{"compound": "Ga5Hg", "space_group": "P-6m2", "method": "PET-OMAD-S (machine-learned potential)", "ΔHf [eV atom⁻¹]": 0.1}